ZrFe2Sn (Fm-3m) was studied in r2SCAN+rVV10, where its onset of the high-absorption region (α ≥ 10/μm) equals 1.052 eV, its reflectance R at λ = 589 nm equals 60.98 %, its real part of the complex refractive index at 589 nm equals 4.720, its imaginary refractive index (589 nm) equals 3.958, its real part of the complex refractive index at 193 nm equals 1.727 and its imaginary refractive index (193 nm) equals 2.253.
Ti2Pt2InSb (I-42d) was studied in GGA-PBEsol, where its onset of the high-absorption region (α ≥ 10/μm) equals 1.380 eV, its reflectance R at λ = 589 nm equals 55.51 %, its real part of the complex refractive index at 589 nm equals 4.034, its imaginary refractive index (589 nm) equals 3.306, its real part of the complex refractive index at 193 nm equals 1.550 and its imaginary refractive index (193 nm) equals 2.145.
BSe (R-3m) was studied in r2SCAN+D3(BJ), where its onset of the high-absorption region (α ≥ 10/μm) equals 3.608 eV, its reflectance R at λ = 589 nm equals 23.18 %, its real part of the complex refractive index at 589 nm equals 2.857, its imaginary refractive index (589 nm) equals 0.000, its real part of the complex refractive index at 193 nm equals 2.985 and its imaginary refractive index (193 nm) equals 2.267.
Within GGA-PBEsol, rock salt MgSe (Fm-3m) is found to have an onset of the high-absorption region (α ≥ 10/μm) of 3.598 eV, a reflectance R at λ = 589 nm of 24.00 %, a real part of the complex refractive index at 589 nm of 2.921, an imaginary refractive index (589 nm) of 0.000, a real part of the complex refractive index at 193 nm of 2.371 and an imaginary refractive index (193 nm) of 2.092. Experiment gives it a refractive index of 2.44 (rock salt, at 589 nm).
AlIn5Ga6O18 (P1) was studied in HSE06, where its onset of the high-absorption region (α ≥ 10/μm) equals 4.804 eV, its reflectance R at λ = 589 nm equals 7.295 %, its real part of the complex refractive index at 589 nm equals 1.740, its imaginary refractive index (589 nm) equals 0.000, its real part of the complex refractive index at 193 nm equals 1.866 and its imaginary refractive index (193 nm) equals 0.439.
Within GGA-PBEsol, In2AlAsSb2 (P1) is found to have an onset of the high-absorption region (α ≥ 10/μm) of 1.423 eV, a reflectance R at λ = 589 nm of 42.92 %, an imaginary refractive index (589 nm) of 1.714, a real part of the complex refractive index at 193 nm of 0.753 and an imaginary refractive index (193 nm) of 2.131.
Pb4Sn4Se2Te3S3 (Pm) was studied in sX-LDA, where its onset of the high-absorption region (α ≥ 10/μm) equals 1.017 eV, its reflectance R at λ = 589 nm equals 60.44 %, its real part of the complex refractive index at 589 nm equals 4.997, its imaginary refractive index (589 nm) equals 3.816, its real part of the complex refractive index at 193 nm equals 1.139 and its imaginary refractive index (193 nm) equals 1.982.
Ga2AlB2P5 (Cm) was studied in GGA-PBEsol, where its onset of the high-absorption region (α ≥ 10/μm) equals 2.864 eV, its reflectance R at λ = 589 nm equals 33.90 %, its real part of the complex refractive index at 589 nm equals 3.786, its imaginary refractive index (589 nm) equals 0.066, its real part of the complex refractive index at 193 nm equals 1.434 and its imaginary refractive index (193 nm) equals 3.115.
pyrite-type SnO2 (Pa-3) was studied in GGA-PBEsol, where its onset of the high-absorption region (α ≥ 10/μm) equals 3.234 eV, its reflectance R at λ = 589 nm equals 16.72 %, its real part of the complex refractive index at 589 nm equals 2.355, its real part of the complex refractive index at 193 nm equals 2.077 and its imaginary refractive index (193 nm) equals 1.097. As measured, SnO2 (rutile, P42/mnm) has a refractive index of 2.006.
LuScInF7 (Immm) was studied in HSE06, where its onset of the high-absorption region (α ≥ 10/μm) equals 5.518 eV, its reflectance R at λ = 589 nm equals 6.072 %, its real part of the complex refractive index at 589 nm equals 1.654, its imaginary refractive index (589 nm) equals 0.000, its real part of the complex refractive index at 193 nm equals 1.666 and its imaginary refractive index (193 nm) equals 0.977.
Within rev-vdW-DF2, AgGaP2Se4S2 (C2) is found to have an onset of the high-absorption region (α ≥ 10/μm) of 1.986 eV, a reflectance R at λ = 589 nm of 36.48 %, a real part of the complex refractive index at 589 nm of 3.928, an imaginary refractive index (589 nm) of 0.672, a real part of the complex refractive index at 193 nm of 2.237 and an imaginary refractive index (193 nm) of 2.330.
Within HSE06, Cs2Li2TiSe4 (C222) is found to have an onset of the high-absorption region (α ≥ 10/μm) of 3.536 eV, a reflectance R at λ = 589 nm of 13.75 %, a real part of the complex refractive index at 589 nm of 2.179, an imaginary refractive index (589 nm) of 0.000, a real part of the complex refractive index at 193 nm of 2.264 and an imaginary refractive index (193 nm) of 1.346.